Within HSE06@PBE, the (0001) facet of ilmenite-type LiTaO3 (19.3 Å film) is found to have an EA of 1.65 eV.

A neutral Ge vacancy in TaGe2 (P3212) (27-atom cell) was studied in r2SCAN, where its average outward movement of the atoms coordinating the defect site equals -0.049 Å and its largest atomic shift in the host crystal equals 0.234 Å.

Na2 Nb1 O6 Ta1 (C2) was studied in HSE06, where its calculated max. energy gap near E_F equals 5.427 eV and its calculated highest occupied to lowest unoccupied eigenvalue gap equals 5.427 eV.

The (001) facet of N1 Zr2 (P42/mnm) (8.2 Å film) was studied in PBEsol, where its vacuum work function equals 3.12 eV.

In the lab, Mg3Bi2 (amorphous) shows an optical gap of 0.42 eV (film, annealed at 200 K, 40.4 at.% Bi, optical absorption). The (11-20) facet of trigonal Mg3Bi2 (7.0 Å film) was studied in HSE03 (remark: doubtful: the step to a band edge, which was taken from another method's bands, may not hold here), where its calculated bandgap energy equals 0.00 eV.

Within PBE, a neutral Zr-on-Hf antisite (site 3 of 3) in Hf3Zr4Sn (Pmm2) (32-atom cell, from the pure elements) is found to have a formation enthalpy of 0.03 eV.

A neutral Si vacancy in fluorite-type CoSi2 (Fm-3m) (24-atom cell) was studied in PBE, where its average DOS within approximately ±0.4 eV of the Fermi level equals 0.452 states/eV per atom.

The (11-20) facet of R8 Si (R-3) (7.0 Å film, hydrogen-capped) was studied in PBEsol, where its E_surf with the bulk solid and H2 molecules as reference states equals 0.165 J/m².

An antimony atom occupying a hafnium lattice site (Sb_Hf) (site 2 of 4) in C1 Hf6 N5 (P2/m) (16.7% Sb) was studied in PBEsol, where its average DOS within approximately ±0.4 eV of the Fermi level equals 0.271 states/eV per atom.

Within PBEsol, α-ZrSi is found to have an average DOS within approximately ±0.2 eV of the Fermi level of 0.257 states/eV per atom.

Within PBE, an indium atom occupying a palladium lattice site (In_Pd) in As2 Pd2 Sr1 (P4/mmm) (12.5% In) is found to have an average DOS within approximately ±0.4 eV of the Fermi level of 0.350 states/eV per atom.

Within r2SCAN, the (100) facet of Ni2 Si2 Y1 (I4/mmm) (7.9 Å film) is found to have an average DOS within approximately ±0.2 eV of the Fermi level of 0.628 states/eV per atom.

Within PBE, a neutral titanium-on-aluminum antisite defect (Ti_Al) (site 1 of 2) in Al6 Ta1 Ti1 (P-6m2) (24-atom cell) is found to have an average DOS within approximately ±0.4 eV of the Fermi level of 0.586 states/eV per atom.

Within PBE+D3(BJ), a free-standing 2D crystal of 3R-MoSe2 (1 layer) is found to have a cleaving energy of 0.55 J/m².

The (010) surface of CdBiO2Br (P21/m) (4.2 Å film) was studied in HSE06, where its ionisation energy equals 7.37 eV.

A neutral lithium self-interstitial (Li_i) in Ge2 Li1 N3 (Cmc21) (36-atom cell, from the pure elements) was studied in r2SCAN, where its formation enthalpy equals 2.35 eV.

Within PBE, the (001) facet of Ni1 Pd1 Si2 (P21) (4.6 Å film) is found to have a vacuum work function of 4.75 eV.

Within rev-vdW-DF2, a neutral sulfur-on-tin antisite defect (S_Sn) in Hf1 S4 Sn1 (P-3m1) (24-atom cell, from the pure elements) is found to have a formation enthalpy of 2.65 eV.

Within PBEsol, a neutral vacancy on the selenium sublattice (V_Se) in a sheet of Ge1 S1 Se1 (36-atom cell) (remark: doubtful) is found to have a vacuum work function of 5.07 eV.

Within PBEsol, ordered InSb0.75P0.25 (P-43m) is found to have an average volume per atom of 32.2 Å3/atom.

Within PBEsol, a germanium atom occupying an aluminum lattice site (Ge_Al) (next to 8 Al, 1 Nb and 3 Ta) in ordered Ta0.5Nb0.5Al3 (C2/m) (1 in 18) is found to have a ΔE_sub of 0.56 eV.

The (110) facet of zinc blende CdS (6.2 Å film) was studied in PBE, where its surface energy equals 0.38 J/m².

Within r2SCAN, Li2GaAlO4 (C2/m) is found to have a calculated bandgap energy of 5.26 eV.

Within PBEsol, the (100) facet of In1 N4 Sc2 Y1 (I4/mmm) (7.0 Å film) is found to have an average nearest-neighbour interatomic distance of 2.250 Å, a geometric slab thickness excluding atomic radii of 4.719 Å and a shortest nearest-neighbor distance of 2.195 Å.